First-principles data

Compound; Case; Functional; Remark; Energy change on adsorption of the intact molecule (negative if bound) [eV]
bare (110) face of molybdenum; "bis(diethylamino)silane adsorbed on a full inhibitor layer of aniline (bound by aniline → C6H6N* + ½ H2; 2.6 per nm²), 1.54 nm² periodic slab model"; rev-vdW-DF2//r2SCAN+rVV10; not checked against measurements; -0.68
methylated a-SiO₂ slab modeling SiOCH, bearing 2.8 Si-CH₃ groups and 1.4 OH groups per nm²; "MoO2Cl2 adsorbed on a full inhibitor layer of acetic acid (bound by AcOH + OH* → C2H3O2* + H2O; 0.7 per nm²), 1.45 nm² periodic slab model"; rev-vdW-DF2//r2SCAN+rVV10; "not checked against measurements; one patch of a glass that a learned potential made; the slab may have a lower form"; -0.43
amorphous TiO₂ film surface with an areal OH density of 4.1/nm²; "tricarbonyl(trimethylenemethane)ruthenium adsorbed on a full inhibitor layer of pyridine (bound by pyridine + H* → C5H6N*; 1.4 per nm²), less one molecule per cell,, 1.46 nm² periodic slab model"; rev-vdW-DF2//r2SCAN+rVV10; "not checked against measurements; one patch of a glass that a learned potential made"; -0.56
bare (0001) face of ruthenium; bis(ethylcyclopentadienyl)ruthenium adsorbed, 1.01 nm² periodic slab model; RPBE//r2SCAN+rVV10; "not checked against measurements; crowded by its periodic images; the adsorbed molecule has a nearly broken bond"; 0.93
hydroxylated monoclinic ZrO2(-111), with 4.5 bridging OH per nm²; "MoCl5 adsorbed on a full inhibitor layer of acetic acid (bound by AcOH + OH* → C2H3O2* + H2O; 4.5 per nm²), less one molecule per cell,, 1.33 nm² cell"; optB88-vdW//r2SCAN+rVV10; not checked against measurements; -1.12
amorphous Al₂O₃ film surface with an areal OH density of 7.2/nm²; "isopropoxodimethylaluminium adsorbed on a full inhibitor layer of (dimethylamino)trimethylsilane (bound by SiMe3(NMe2) + H* → SiC3H9* + C2H7N; 2.7 per nm²), less one molecule per cell,, 1.11 nm² periodic slab model"; optB88-vdW//r2SCAN+rVV10; "not checked against measurements; one patch of a glass that a learned potential made; the slab has a lower form"; -2.53
amorphous Si₃N₄ with surface densities of 4.3 NH₂ and 4.3 NH per nm²; methanethiol adsorbed, 1.16 nm² periodic slab model; r2SCAN+rVV10; "not checked against measurements; one patch of a glass that a learned potential made; the slab has a lower form"; -0.61
clean TiN (100) facet; "(2,4-dimethylpentadienyl)(ethylcyclopentadienyl)ruthenium adsorbed on a full inhibitor layer of butanethiol (bound by BuSH → C4H9S* + ½ H2; 5.6 per nm²), 1.78 nm² periodic slab model"; optB88-vdW//r2SCAN+rVV10; "not checked against measurements; the reference layer relaxed to a lower form"; -0.62
amorphous InGaZnO4 with 6.9 OH per nm²; "tricarbonyl(trimethylenemethane)ruthenium adsorbed on a full inhibitor layer of (dimethylamino)trimethylsilane (bound by SiMe3(NMe2) + H* → SiC3H9* + C2H7N; 3.4 per nm²), less one molecule per cell,, 1.16 nm² cell"; optB88-vdW//r2SCAN+rVV10; "not checked against measurements; one patch of a glass that a learned potential made; the slab has a lower form"; -0.76
amorphous Ta₂O₅ film surface with an areal OH density of 4.7/nm²; "MoO2Cl2 adsorbed on a full inhibitor layer of ethanol (bound by EtOH + OH* → C2H5O* + H2O; 4.7 per nm²), 1.27 nm² periodic slab model"; optB88-vdW//r2SCAN+rVV10; "not checked against measurements; one patch of a glass that a learned potential made; the slab has a lower form"; -0.91
amorphous HfO₂ film surface with an areal OH density of 6.7/nm²; "HfCl4 adsorbed on a full inhibitor layer of trimethoxy(phenyl)silane (bound by SiPh(OMe)3 + H* → SiC8H11O2* + CH4O; 2.5 per nm²), 1.19 nm² periodic slab model"; ωB97M-V//r2SCAN+rVV10; "not checked against measurements; one patch of a glass that a learned potential made"; -1.17
bare W(110); "MoF6 adsorbed on a full inhibitor layer of 3-hexyne (bound by hexyne → C6H9* + ½ H2; 3.4 per nm²), 1.48 nm² cell"; optB88-vdW//r2SCAN+rVV10; "not checked against measurements; the adsorbed precursor is ionized, so this holds only at about one per cell"; -1.30
bare C54-TiSi₂(001) slab; "MoO2Cl2 adsorbed on a full inhibitor layer of acetylacetone (enol) (bound by Hacac → C5H7O2* + H*; 2.6 per nm²), 1.57 nm² periodic slab model"; rev-vdW-DF2//r2SCAN+rVV10; "not checked against measurements; the adsorbed precursor is ionized, so this holds only at about one per cell; the slab has a lower form"; -0.77
bare Cu(111); "HfCl4 adsorbed on a full inhibitor layer of pyrrole (bound by pyrrole → C4H4N* + ½ H2; 4.0 per nm²), 1.48 nm² cell"; optB88-vdW//r2SCAN+rVV10; "not checked against measurements; the inhibitors move aside, over an unknown barrier"; -1.12
model of the native oxide film on cobalt, wurtzite CoO(0001) with bridging OH at a surface density of 5.7 nm⁻²; "HfCl4 adsorbed on a full inhibitor layer of acetic acid (bound by AcOH + OH* → C2H3O2* + H2O; 5.7 per nm²), 1.40 nm² periodic slab model"; rev-vdW-DF2//r2SCAN+rVV10; "not checked against measurements; includes a rearrangement of the surface; this method nearly closes the oxide's gap"; -0.28
bare (111) face of platinum; "MoCl5 adsorbed on a full inhibitor layer of trimethoxy(propyl)silane (bound by Si(nPr)(OMe)3 → SiC6H15O3* + ½ H2; 1.8 per nm²), less one molecule per cell,, 1.67 nm² periodic slab model"; optB88-vdW//r2SCAN+rVV10; "not checked against measurements; its electronic state is in doubt"; -3.02
bare (0001) face of cobalt; "MoO2Cl2 adsorbed on a full inhibitor layer of acetylacetone (enol) (bound by Hacac → C5H7O2* + ½ H2; 2.7 per nm²), less one molecule per cell,, 1.47 nm² periodic slab model"; optB88-vdW//r2SCAN+rVV10; not checked against measurements; -2.13
bare NiAl(110); Mo(CO)6 adsorbed, 0.92 nm² cell; rev-vdW-DF2//r2SCAN+rVV10; not checked against measurements; -0.49